First-principles data

| Compound | Symmetry | System | Theory | Strain normal to the plane (at 1.4% shear strain) [%] | Strain normal to the plane (at 3.5% shear strain) [%] | Strain normal to the plane (at 7% shear strain) [%] | Strain normal to the plane (at 10.5% shear strain) [%] | Strain normal to the plane (at 14% shear strain) [%] | Strain normal to the plane (at 17.5% shear strain) [%] |
|---|---|---|---|---|---|---|---|---|---|
| MoP | P-6m2 | WC-type structure, in shear on (0001) along [1-100], other stresses relaxed | r²SCAN | 0.0 | 0.1 | 0.3 | 0.6 | 1.1 | 1.5 |
| HfB2 | P6/mmm, no. 191 | AlB2-type, (0001)[1-100] shear, other stress components relaxed | r²SCAN | 0.0 | 0.2 | 0.7 | 1.5 | 2.6 | 4.0 |